Computed values

Task: estimate the PBEsol result for a Si-for-In substitution in CuAu-ordered Ga0.5In0.5P in P-4m2, No. 115 (25% Si doping).
Answer: theoretical largest energy gap near the Fermi level 0.531 eV and theoretical E_gap (HOMO-LUMO) 0.000 eV
In the lab, undoped Ga0.5In0.5P (alloy, F-43m) shows a band gap of 1.9 eV (298 K, direct, disordered, lattice-matched to GaAs, spectroscopic ellipsometry).

Q: What does PBE give for a N-for-O substitution (next to 1 Si) in ordered HfGe0.5Si0.5O4 in I-4m2, No. 119 (12.5% N doping)?
A: The theoretical largest energy gap near the Fermi level is 3.093 eV and the theoretical E_gap (HOMO-LUMO) is 0.365 eV.

Task: estimate the HSE06 result for N substituting for O (site 4 of 4) in YScSi2O7 in C2 (14.3% N) (remark: doubtful).
Answer: theoretical largest energy gap near the Fermi level 3.098 eV

Q: What does HSE06@PBE give for ordered Ge0.25Si0.75O2 in Cmmm, No. 65?
A: The theoretical largest energy gap near the Fermi level is 6.091 eV and the theoretical E_gap (HOMO-LUMO) is 6.091 eV.

Task: estimate the HSE06 result for clausthalite (PbSe).
Answer: theoretical largest energy gap near the Fermi level 0.801 eV and theoretical E_gap (HOMO-LUMO) 0.801 eV
In the lab, it shows a band gap of 0.27 eV (halite).

Task: estimate the rev-vdW-DF2 result for ordered W0.5Mo0.5S0.25Te1.75 in Pm, No. 6.
Answer: theoretical largest energy gap near the Fermi level 0.654 eV and theoretical E_gap (HOMO-LUMO) 0.654 eV

Q: What does LDA give for a neutral O vacancy (site 2 of 3) in Sn3GeO8 in Immm (24-atom cell)?
A: The theoretical largest energy gap near the Fermi level is 1.595 eV and the theoretical E_gap (HOMO-LUMO) is 1.595 eV.

Task: estimate the r2SCAN+SOC result for C substituting for N (site 2 of 4) in Sc6InN7 in C2/m (1 in 14).
Answer: theoretical largest energy gap near the Fermi level 0.636 eV and theoretical E_gap (HOMO-LUMO) 0.000 eV

Q: What does PBE give for Ge substituting for Si in beta-Si3N4 in P63/m (1 in 12)?
A: The theoretical largest energy gap near the Fermi level is 4.017 eV and the theoretical E_gap (HOMO-LUMO) is 4.017 eV.
As measured, undoped Si3N4 (amorphous) has a band gap of 5.0 eV (stoichiometric).

Q: What does PBE give for Al substituting for Sn (site 1 of 4) in GeSn2N4 in Pm (25% Al) (remark: doubtful: the cell isn't fully relaxed)?
A: The theoretical largest energy gap near the Fermi level is 0.694 eV and the theoretical E_gap (HOMO-LUMO) is 0.000 eV.

Task: estimate the PBE result for Li6F5Cl in P2/m, No. 10.
Answer: theoretical largest energy gap near the Fermi level 5.087 eV and theoretical E_gap (HOMO-LUMO) 5.087 eV

Q: What does HSE06@PBE give for a neutral Al vacancy in AlN in F-43m (32-atom cell)?
A: The theoretical largest energy gap near the Fermi level is 2.362 eV, the theoretical E_gap (HOMO-LUMO) is 1.230 eV, the net spin magnetic moment per cell is 3 μB and the maximum local spin moment is 0.223 μB.
In the lab, undoped AlN (zincblende, F-43m) shows a band gap of 5.34 eV.